DFT results

* B27 TiSi, (001) biaxial strain, ε = -0.5%: r2SCAN meta-GGA longest distance from Si to its first shell of neighbours 2.749 Å, strain normal to the (001) plane 0.249 %
* Zr2RuSi2 (space group Immm), +0.5% uniaxial strain along [001]: r2SCAN meta-GGA longest distance from Si to its first shell of neighbours 2.411 Å, mean transverse strain -0.098 %
* sinoite (Si2N2O), (010) biaxial strain, ε = -4.5%: r2SCAN meta-GGA longest distance from Si to its first shell of neighbours 1.714 Å, strain normal to the (010) plane 1.762 %
* orthorhombic Fe4Y2Si3Ge (space group #38), (001) biaxial strain, ε = +2.4%: r2SCAN meta-GGA longest distance from Si to its first shell of neighbours 2.269 Å, strain normal to the (001) plane -1.837 %
* orthorhombic Si3C (space group #44), (001) biaxial strain, ε = -3%: r2SCAN meta-GGA longest distance from Si to its first shell of neighbours 2.286 Å, strain normal to the (001) plane 1.683 %
* orthorhombic Si7C (space group #25), ε_[010] = +1.2%, uniaxial: r2SCAN meta-GGA longest distance from Si to its first shell of neighbours 2.421 Å, mean transverse strain -0.317 %